First-principles data

| compound | space group | system | functional | remark | result |
|---|---|---|---|---|---|
| MFM capacitor at V = 0 (film: Pca21 Hf₀.₅Zr₀.₅O₂ (001), both electrodes: Mo (110)) | - | 8 cation planes thick, ordered alloy, bcc Mo strained to fit the film, abrupt single-domain model, polarization counted from cubic fluorite, with Ti in place of the metal of the electrode's first plane at its top interface, polarized away from the top interface, planes counted from the interface that the polarization points away from | r2SCAN+rVV10 | not checked against measurements | N(E_F) in cation plane 1 0.11 per eV per cation; N(E_F) in cation plane 2 0.0070 per eV per cation; N(E_F) in cation plane 3 0.00057 per eV per cation; N(E_F) in cation plane 4 4.8e-05 per eV per cation; N(E_F) in cation plane 5 4.7e-05 per eV per cation; N(E_F) in cation plane 6 0.00065 per eV per cation |
| pristine Pd(111) | - | C atom (bonded to O and Mo, and to Pd of the surface; one of 2 alike) of intact adsorbed Mo(CO)6, θ = 0.95 nm⁻² | PBEsol ΔSCF on r2SCAN+rVV10 geometries | not checked against measurements; at best metastable, as a reacted form is lower | C 1s core-level shift (work function of the adsorbate-free surface added) with respect to C bound to O and Mo in gaseous molybdenum hexacarbonyl -2.19 eV |
| beta-silicon nitride | P6₃/m, #176 | Ge at the Si position complexed with Ge at the Si position, charge -1, spin 1/2, about C1 symmetry, nucleus: Si with 4 N at 1.65 to 1.74 Å, 3.02 Å from the atom with the most spin | DD-PBE0 on HSE06 geometries | this charge is never the stable one | Voronoi spin population of the atom 0.029 electrons |
| Au atom inserted into amorphous InGaZnO₄ | - | charge state +3, averaged over the lowest-energy site in each cell | r2SCAN | a learned potential made the glass | Bader charge on the Au atom 1.14 e; total magnetic moment 0.0 μB |
| Mg/W co-doped rocksalt GaN with 37.5% Mg and 12.5% W on the cation sites | - | 0 GPa, Ga₂₄Mg₁₈W₆N₄₈ quasirandom supercell, single configuration | r2SCAN+rVV10 | this method missed its lab check | relative energy with respect to the wurtzite phase 170.1 meV per formula unit |
| indium gallium zinc oxide | R3m, #160 | Er at the Ga position | HSE06 | this charge state isn't settled | d_min(Er–O), q = +2 2.09 Å; erbium displacement from the lattice site in the +2 charge state 0.18 Å |
| aqueous H₂O₂ etch step on an oxidized Hf nitride surface (cluster HfF₃-NH₂, Hf-N bond broken, O-O bond kept) | - | 1 M etchant, 3 more waters treated explicitly, bond from the metal to the incoming group forms first | ωB97M-V/C-PCM//B3LYP-D4 | this method missed its lab check; includes the metal's uptake of water; the metal may hold too few waters | ΔG of the product complex vs. separated reactants (25 °C) -190.7 kJ mol⁻¹ |
| Zn in place of one Ti atom 1.0 Å below the Si-terminated C49-TiSi2(021) surface | - | axes a < c < b, Zn relaxes off the site | rev-vdW-DF2 | this method missed its lab check on pure metals; the real surface would probably be partly covered by its own adatoms | substitution energy E_sub (Zn on the Ti site, elemental solid reference states) 2.13 eV |
| c-indium oxide | - | Be at the In position, charge +1, spin 1, on the In site with 6 O at a mean 2.19 Å, about C1 symmetry, nucleus: In with 6 O at 2.11 to 2.25 Å, 2.25 Å from the atom with the most spin | DD-PBE0 on HSE06 geometries | a lower, rearranged state exists; the isotropic part lacks core polarization | isotropic hyperfine coupling constant a_iso for ¹¹⁵In -30.7 MHz; anisotropic ¹¹⁵In hyperfine interaction constant b (A∥ = a + 2b) -1.10 MHz |
| the reaction SiHF3* → SiF3* + H* on Si-terminated HfSi(210) (axes b < c < a) | - | - | rev-vdW-DF2 | - | Si-H bond length in the transition state (breaking bond) 1.99 Å; imaginary frequency of the transition state (magnitude, rigid slab) 557 1/cm; net Bader charge of the adsorbate at the transition state -0.97 e; zero-point vibrational energy correction to the forward reaction barrier -0.09 eV |
| the reaction Si2H6* → 2 SiH3* on Si-terminated NbSi2(10-12) precovered with 3.9 N(CH3)2 per nm² | - | 1.53 nm² cell | harmonic transition-state theory on optB88-vdW//rev-vdW-DF2 | the same calculation in rev-vdW-DF2 missed its lab check on clean surfaces' barriers; the layer rearranges into a higher form than its reference, and a lower one may exist; an adsorbed state may be short-lived; an earlier saddle may be higher | log₁₀ of the forward rate constant k_f (s⁻¹) at 200 °C 8.3; log₁₀ of the forward rate constant k_f (s⁻¹) at 300 °C 8.9; log₁₀ of the forward rate constant k_f (s⁻¹) at 400 °C 9.3 |
| the gas-phase protolysis SnCl4 + CH3CH2OH → Sn(CH3CH2O)Cl3 + HCl | - | - | transition-state theory with Eckart tunneling on PW6B95-D3(BJ)//ωB97X-D3(BJ) | the same calculation in ωB97M-V missed its lab check on rates | common logarithm of the high-pressure limiting rate coefficient in cm³ molecule⁻¹ s⁻¹ at 100 °C -21.0; common logarithm of the high-pressure limiting rate coefficient in cm³ molecule⁻¹ s⁻¹ at 200 °C -19.6; common logarithm of the high-pressure limiting rate coefficient in cm³ molecule⁻¹ s⁻¹ at 300 °C -18.7; common logarithm of the high-pressure limiting rate coefficient in cm³ molecule⁻¹ s⁻¹ at 400 °C -18.0 |
| gas-phase dissociation MnCp(CO)2(NCMe)⁺ → Mn(CO)2(NCMe)⁺ (rearranged) + Cp | - | NCMe: acetonitrile | ωB97M-V//ωB97X-D3(BJ) | not checked against measurements; the double hybrid and the other functionals disagree | reaction energy for dissociation at 0 K 3.08 eV |
| (B, N)-codoped rock-salt MgO (2 B replacing Mg, 2 N replacing O, 16 formula units) | - | lowest arrangement found, stress-free, space group Cc, pseudocubic axes a ≤ b ≤ c | r2SCAN+rVV10 | not checked against measurements; the rock-salt cell is probably only metastable; includes local shifts around the defects | average Mg polar off-centering along a 0.059 Å; mean polar displacement Δ_Mg along b 0.000 Å; average polar displacement of Mg along c 0.066 Å; ionic polarization calculated from formal charges 36.7 μC/cm2 |
| GeSe₂ in the amorphous state | - | reaction Ge-Se + HCl → Ge-Cl + H-Se of one molecule with one Ge-Se bond, site selected as typical, Ge–Se distance 2.38 Å, first shell of 4 Se for the attacked Ge and 2 Ge for the leaving Se, Ge–Se–Ge = 80° | transition-state theory on r2SCAN+rVV10 | not checked against measurements; a learned potential made the glass; the highest of 2 saddles; no tunnelling or back reaction | lg A at 25 °C (prefactor A in s⁻¹, incl. ZPVE contribution) 12.4; lg k at 400 °C (rate constant k in s⁻¹, reactant molecule already beside the bond) 3.0; log10 of the rate in s⁻¹, normalized per bond, at the equilibrium gas loading for 1 bar and 400 °C -0.4; lg A at 400 °C (prefactor A in s⁻¹, incl. ZPVE contribution) 12.0; lg k at 900 °C (rate constant k in s⁻¹, reactant molecule already beside the bond) 6.7; log10 of the rate in s⁻¹, normalized per bond, at the equilibrium gas loading for 1 bar and 900 °C 2.3 |
| a-InGaZnO (In:Ga:Zn = 5:1:3) | - | O atom (neighbours Zn at 1.87 Å (which has 4 O), In at 2.08 Å (5 O), In at 2.12 Å (5 O); 2.62 Å from the defect) at an O vacancy holding one H (charge -1; as H on metal; the missing O was bonded to 3 In and 1 Zn; nearest metals In at 2.0 Å, In at 2.0 Å, Zn at 2.3 Å, In at 2.5 Å and In at 3.7 Å) | HSE06 ΔSCF on r2SCAN geometries | not checked against measurements; a learned potential made the glass; it may ionize in a larger cell; metals trap two of the electrons, and in HSE06 such forms are almost never as stable as charge +1; without the cell's charged background, about 0.2 eV higher per unit of positive charge | O 1s BE shift vs. mean O BE of the defect-free film -0.69 eV |